First-principles data

We ran DFT-r2SCAN on YTiTaIr$_{2}$ intermetallic (space group I$\bar{4}$m2) and found that its interband ε2 (0.5 eV) is 34, its interband ε2 (0.75 eV) is 31, its interband ε2 (1 eV) is 24, its interband ε2 (1.25 eV) is 19, its interband ε2 (1.5 eV) is 23 and its interband ε2 (2 eV) is 15.
We ran r2SCAN+U on PbV(PO$_{4}$)$_{2}$ (space group C2/m) and found that its nearest neighbours (P–O) is 1.51 Å, its nearest neighbours (V–O) is 1.83 Å and its nearest neighbours (Pb–O) is 2.61 Å.
When Fe5CoPt2 (space group I4/mmm) is calculated with DFT-r2SCAN, the states at the Fermi level per eV per atom of its element (Fe 3d) is 0.61, the states at the Fermi level per eV per atom of its element (Co 3d) is 0.27 and the states at the Fermi level per eV per atom of its element (Pt 5d) is 0.26.
When Ca2ScPt4Ga3 (space group P-4m2) is calculated with DFT-r2SCAN, the wavelength (dip in reflectance) is 390 nm and the reflectance (dip in reflectance) is 36 %.
We ran r2SCAN+rVV10 on the rhenium fluoride ReF$_{5}$ (space group C2/c) and found that its volume is 13 Å³ per atom.
We ran r2SCAN+rVV10 on the barium gallium antimonide BaGaSb$_{3}$ (space group Cc) and found that its volume is 34 Å³ per atom.
When the sodium lead erbium chloride NaPbErCl$_{6}$ (space group P$\bar{3}$1c) is calculated with r2SCAN+rVV10, the hole mass (in the ab plane) is 0.82 m_e and the hole mass (along c) is 0.81 m_e.
When PdSiP (space group C2/m) is calculated with DFT-r2SCAN, the electrons per atom (filled shells, Pd 4d) is 9.3, the band centre from the Fermi level (filled shells, Pd 4d) is -3.33 eV, the electrons per atom (filled shells, Si 3p) is 2.5, the electrons per atom (filled shells, P 3p) is 3.7 and the band centre from the Fermi level (filled shells, P 3p) is -4.47 eV.